[HSE12s] Hf8Ni6CuAu (Cm) (remark: doubtful: it includes the strain energy of another functional's geometry): energy of mixing from Hf4Ni3Au and Hf4Ni3Cu in the Pm structure = 0.600 meV/atom